NiRu2 [P-3m1, #164]
functional: RPA@r²SCAN
formation energy from the elements: 0.14 eV per atom

AgNi2Sn [P4/mmm]
functional: SCAN+rVV10
formation energy from the elements: 0.04 eV per atom

Zn2GeSiSb4 [I-42m, #121]
functional: DFT-PBEsol
formation energy from the elements: 0.06 eV per atom

pyrite-type Ir3Te8 [R-3, #148]
functional: r²SCAN+rVV10
remark: doubtful: it includes the strain energy of another functional's geometry
formation energy from the elements: -0.31 eV per atom